Simulation summary

formula  space group  case  theory  remark  result
zinc-blende InP  F-43m  O on P's site next to O on P's site, charge +1, spin 1/2, about Cs symmetry  PBEsol on HSE06 geometries  this charge is never the stable one  total spin-up minus spin-down population of the In atoms 0.43 electrons; total spin-up minus spin-down population of the O atoms 0.14 electrons; total spin-up minus spin-down population of the P atoms 0.43 electrons
cubic indium(III) oxide  -  Mg dopant on an In site neighboring a Ti dopant on an In site, S = 1/2 center of charge +1 and roughly C1 symmetry, on one In site coordinated by 6 O at 2.18 Å on average and another by 6 O at 2.19 Å on average  DD-PBE0 on HSE06 geometries  a lower, rearranged state exists  total spin-up minus spin-down population of the In atoms -0.01 electrons; total spin-up minus spin-down population of the Mg atoms 0.00 electrons; total spin-up minus spin-down population of the O atoms 1.06 electrons; total spin-up minus spin-down population of the Ti atoms -0.05 electrons